{"formula": "AgNCO", "sg": "P2_1/m", "case": "pressure: 1.5 GPa", "xc": "evGW@r2SCAN", "theoretical smallest direct gap [eV]": 5.957}
{"formula": "Sr2LuO3F", "sg": "P4/nmm", "case": "with the lattice vectors of Sr2ScO3F", "xc": "HSE", "mean distance to the nearest neighbour [Å]": 2.194, "mean distance from the Lu site to its 5 nearest neighbours [Å]": 2.075}
{"formula": "intermetallic MnRh5Ni2", "sg": "I4/mmm", "xc": "r²SCAN", "volume [Å³/atom]": 13}
{"formula": "intermetallic Rh3PtAl4", "sg": "Pmmm", "xc": "SevenNet-0 (machine-learned potential)", "remark": "doubtful: it relaxed to a cell whose proportions differ from the given one's by over 8%", "shear modulus (Hill average) [GPa]": 36.71, "Young's modulus (Hill average) [GPa]": 103.7, "Poisson's ratio (Hill average)": 0.413, "longitudinal speed of sound in a polycrystal [km/s]": 5.179, "transverse speed of sound in a polycrystal [km/s]": 1.997, "elastic Debye temperature [K]": 281.1}
{"formula": "intermetallic Ta3Mn5Co3Zn", "sg": "P3m1", "xc": "DFT-LDA", "density of states within about 0.4 eV of the Fermi level [states/eV per atom]": 1.192, "largest spin moment on one atom [μB]": 0.000}
{"formula": "Zr3TeS5", "sg": "P31m", "xc": "HSE12", "theoretical smallest direct gap [eV]": 2.043}
{"formula": "SiSe2", "sg": "P6_3/mmc", "xc": "DFT-LDA", "remark": "doubtful", "density of states within about 0.2 eV of the Fermi level [states/eV per atom]": 0.392}
{"formula": "LuVNO", "sg": "P4/mmm", "case": "+4.5% biaxial strain in the (001) plane", "xc": "r²SCAN", "largest spin moment on one atom [μB]": 2.431, "energy relative to the unstrained cell [meV/atom]": 56.52, "mean in-plane stress, positive in tension [GPa]": 15.78}